amorphous SiO2 slab bearing 4.1 OH per square nanometer of surface, band of the symmetric Si-O stretch of OH bonded to Si (mixed with the Si-O stretch of OH bonded to Si; bend of OH bonded to Si; one mode per cell) at the reacting site before the step O-H* + SiMe3Cl → O-SiMe3* + HCl, A_cell = 1.5 nm² by r2SCAN+rVV10 (remark: one small patch, and a learned potential made the glass) → bond length averaged over the stretching bonds 1.611 angstrom, Cartesian interatomic force constant along the bond 28.9 eV/Å², contribution of the assigned motion to the band 27 %
CuAl2 [I4/mcm, no. 140], freestanding (101) thin film (t = 1.12 nm), 18 atomic layers, Al termination top and bottom, bulk-truncated d_12(Al–Cu) = 0.34 Å, ordered H adatoms (4.3 nm⁻²) on the top face only, 300 K, I ∥ [1-1-1], site-projected within atomic spheres by r²SCAN → layer-resolved ballistic conductance fraction (layer 6 from the top, Al plane) 3.6 %, layer-resolved ballistic conductance fraction (layer 7 from the top, Al plane) 3.8 %, layer-resolved ballistic conductance fraction (layer 8 from the top, Cu plane) 10.3 %, layer-resolved ballistic conductance fraction (layer 9 from the top, Al plane) 4.4 %, layer-resolved ballistic conductance fraction (layer 10 from the top, Al plane) 4.4 %, layer-resolved ballistic conductance fraction (layer 11 from the top, Cu plane) 10.2 %
bare (110)-oriented Mo, band of the rock of CH3 bonded to Si (mixed with the rock of CH3 bonded to Mo and Si; the higher in wavenumber of 2 such; one mode per cell) at the reacting site before the step F* + SiMe3* → SiMe3F (earlier: SiMe3F dissociates at its bond to F), A_cell = 1.1 nm² by rev-vdW-DF2 (remark: such values missed their lab check in r2SCAN+rVV10) → harm. freq. 800 cm-1
4H-SiC [P63mc], Si on C's site next to interstitial H, in its lowest form at each charge by r²SCAN (remark: not checked against measurements) → lowest principal value of the elastic dipole tensor for q = -1, E_F = E_VBM (positive = expansive) 23.4 eV, intermediate principal value of the elastic dipole tensor (positive = expansive) for charge state -1, Fermi level at the VBM 24.0 eV, largest principal value of the elastic dipole tensor in charge state -1 with the Fermi level at the VBM (positive for lattice expansion) 31.0 eV
reaction Ni(CH2CHCH2)(Cp)* → Ni(cyclo[CCHCHCHCH])(CH2CHCH2)* + H* on Ni/Si-terminated NiSi(010) (axes b < a < c) by rev-vdW-DF2 (remark: this method missed its lab check; the barrier may be far too high, as the path may not begin at the reactant's lowest pose) → E_TS − E_IS, with the adsorbed reactant as initial state 1.25 eV, transition-state level on the energy profile, with the gas-phase reactant as zero -1.42 eV
wurtzite GaN [P63mc, no. 186], F_{i}–Mn_{Ga} center, charge +1, spin 1, about Cs symmetry, nucleus: Ga with 4 N at 1.93 to 2.01 Å, 3.24 Å from the atom with the most spin, mean of 2 alike by HSE06 (remark: may be spin-contaminated; the isotropic part lacks core polarization) → isotropic hyperfine parameter a(⁶⁹Ga) 29.4 MHz, ⁶⁹Ga anisotropic hyperfine parameter b (A∥ = a + 2b) 1.75 MHz
gas-phase dissociative ionization e⁻ + GeH(NMe2)2 → GeH(NMe2) + NMe2⁺ (rearranged) + 2 e⁻ by CCSD(T)//ωB97X-D3(BJ) (remark: not checked against measurements) → E_th (thermochemical, 0 K) 7.02 eV
amorphous In-Ga-Zn oxide (In:Ga:Zn = 1:3:6), O atom (bonded to 1 In, 2 Ga and 1 Zn; 3.42 Å from the defect) at an O vacancy holding two H (charge +2; as one H on metal and a hydroxyl; the missing O was bonded to 3 In and 1 Zn; nearest metals In at 2.2 Å, In at 2.4 Å, Zn at 2.5 Å, In at 3.1 Å and In at 3.2 Å) by HSE06 on r2SCAN geometries (remark: such values missed their lab check; a learned potential made the glass) → C_Q(¹⁷O) -1.81 MHz
O3 adsorbed on Ge(111), with one H on each top Ge atom, coverage 0.80 per nm², intact by RPBE-D3//r2SCAN+rVV10 (remark: not checked against measurements; at best metastable, as a reacted form is lower in r2SCAN+rVV10) → E_ads (negative for stable adsorption) -0.55 eV
rutile GeO2 [P42/mnm, no. 136], Cr_{Ge} center, charge +1, spin 1/2, about D2h symmetry, nucleus: Ge with 6 O at 1.86 to 1.90 Å, 2.89 Å from the atom with the most spin, mean of 2 alike by PBEsol on HSE06 geometries → ⁷³Ge NQCC (eQV_zz/h) 13.4 MHz, spin density integrated over the atom's Voronoi cell 0.014 electrons
P42/nmc tetragonal Hf0.5Zr0.5O2 containing 9.38% gallium and 9.38% phosphorus on the metal sites, zero pressure, one Hf13Zr13Ga3P3O64 SQS by r²SCAN (remark: not checked against measurements; the tetragonal cell is distorted, and is tetragonal only on average) → average ion-clamped dielectric constant ε_∞ 4.61
MoSSe/MoSSe bilayer (AbA BcB, bottom layer S-Mo-Se, top layer Se-Mo-S, both read upward), +4% in-plane biaxial strain, sites labeled bottom to top, uppercase for anions and lowercase for cations by HSE06 on r2SCAN+rVV10 geometries (remark: not checked against measurements) → valence band edge E_v at the zone centre relative to the vacuum above the top surface -6.081 eV, layer-resolved VBM weight (layer 1, numbered bottom to top) 43 %, layer-resolved VBM weight (layer 2, numbered bottom to top) 57 %, E_CBM(K) − E_vac (top side) -5.104 eV, layer-projected weight of the conduction band minimum (CBM) on layer 1 from the bottom 100 %, layer-projected weight of the conduction band minimum (CBM) on layer 2 from the bottom 0.00 %
the reaction COH* → CO* + H* on Al-terminated D023-ZrAl3(110) by optB88-vdW//rev-vdW-DF2 (remark: not checked against measurements) → reaction energy relative to isolated adsorbed species, without coadsorbate interactions -0.94 eV
wurtzite AlN [P63mc], Co on Al's site, net spin 3 μB at charge -1 and 2 μB at charge -2 by r²SCAN → ΔQ (-1/-2) 1.30 amu^½ Å, maximum atomic displacement between charge states -1 and -2 0.13 angstrom
amorphous phase of In-Ga-Zn-O with 5:1:6 cation stoichiometry, H atom (of a hydroxyl; nearest O at 0.968 and 2.08 Å; its O has Zn at 2.11 Å (which has 5 O), In at 2.15 Å (5 O)) at interstitial H (charge -1; as a hydroxyl; nearest metals In at 2.7 Å, Zn at 2.7 Å, Ga at 2.8 Å, Zn at 2.8 Å and Zn at 3.3 Å) by LAK on r2SCAN geometries (remark: such values missed their lab check, which had only other elements; a learned potential made the glass; it may ionize in a larger cell; metals trap two of the electrons, and in HSE06 such forms are almost never as stable as charge +1) → ²H quadrupolar coupling constant (C_Q) 0.287 MHz, EFG asymmetry parameter η 0.02
In-Zn-O in the amorphous phase (In:Zn at. ratio 1:5), Zn atom (bonded to 4 O; 3.51 Å from the defect) at interstitial H (charge +1; as a hydroxyl; nearest metals Zn at 2.3 Å, Zn at 2.4 Å, Zn at 2.5 Å, Zn at 2.5 Å and Zn at 2.8 Å) by HSE06 on r2SCAN geometries (remark: such values missed their lab check; a learned potential made the glass) → C_Q(⁶⁷Zn) 38.2 MHz
amorphous In2O3, O atom (bonded to 3 In; 1.67 Å from the defect) at interstitial H (charge -1; as a hydroxyl; nearest metals In at 2.5 Å, In at 2.6 Å, In at 2.8 Å, In at 2.8 Å and In at 3.0 Å) by r²SCAN (remark: such values missed their lab check; a learned potential made the glass; it may ionize in a larger cell; metals trap two of the electrons, and in HSE06 such forms are almost never as stable as charge +1; includes a lasting rearrangement of the glass) → C_Q(¹⁷O) 3.39 MHz, EFG asymmetry parameter η 0.65
RuCl2(CO)3* + Al* → RuCl(CO)3* + AlCl* on Ru(0001) predosed to 13.2 Al per nm², lateral cell area: 1.59 nm² by r2SCAN+rVV10//rev-vdW-DF2 (remark: the same calculation in rev-vdW-DF2 missed its lab check on clean surfaces' barriers; the surface itself rearranges; the search may have missed a lower arrangement of the layer; only an estimate, as no saddle converged; the clean surface's cell may differ in width) → transition-state energy relative to that on the clean surface, both referenced to the gas phase 0.99 eV
excess boron atom in a-Ti42Si8N50, in one cell, at the highest saddle of the easiest endless path, with nearby atoms N 1.39, Si 1.90, Si 2.14, Ti 2.15 Å away, without zero-point energy by r²SCAN (remark: not checked against measurements; a cell of the glass isn't fully settled; the settled glass's own saddles weren't calculated, which makes the barrier unsure; for H in metallic glasses such barriers are mostly above the measured ones; a learned potential made the glass) → activation energy of permeation per B atom, w.r.t. α-rhombohedral B 2.19 eV
amorphous phase of In-Ga-Zn-O with 2:1:3 cation stoichiometry, Ga atom (bonded to 5 O; 3.68 Å from the defect) at an O vacancy holding two H (charge 0; as two H on metals; the missing O was bonded to 3 In and 1 Zn; nearest metals In at 2.0 Å, In at 2.1 Å, Zn at 2.5 Å, In at 2.6 Å and Zn at 3.2 Å) by HSE06 on r2SCAN geometries (remark: such values missed their lab check; a learned potential made the glass; the sign means little, as η is near 1) → ⁷¹Ga quadrupole coupling C_Q (eQV_zz/h) 9.1 MHz
Br-covered (7.7 per nm²) rearranged C54-TiSi2(001), starting from the bare surface, removal of one surface atom as SiBr4(g), A = 1.57 nm² per surface cell by RPBE//r2SCAN+rVV10 (remark: not checked against measurements; a rebuilt layer, which a real surface needn't reach; an upper bound; r2SCAN+rVV10's magnetism here may be an artefact) → energy of removal at the most favourable site found, using surface ligands where any are needed -0.05 eV
reaction HCOOH* → HCO* + OH* on Rh(211) precovered with 1.7 (MeCp) per nm², lateral cell area: 1.78 nm² by harmonic transition-state theory on RPBE//rev-vdW-DF2 (remark: the layer rearranges into a lower form than its reference; the layer has a lower arrangement that the search missed) → base-10 logarithm of the per-site reverse rate constant in s⁻¹ at 300 °C and unit coverages 3.6
Pd [Fm-3m, no. 225], helium diffusing interstitially by r²SCAN (remark: not checked against measurements; run without spin, though r2SCAN would give the crystal moments) → E_m (3D diffusion, without ZPE) 0.09 eV, zero-point-corrected energy barrier to three-dimensional migration 0.05 eV
In-Ga-O in the amorphous phase (In:Ga at. ratio 1:2), O atom (bonded to 3 Ga; 3.14 Å from the defect) at interstitial H (charge +1; as a hydroxyl; nearest metals Ga at 2.2 Å, Ga at 2.4 Å, Ga at 2.5 Å, In at 2.9 Å and Ga at 3.3 Å) by HSE06 on r2SCAN geometries (remark: such values missed their lab check; a learned potential made the glass) → C_Q(¹⁷O) 6.32 MHz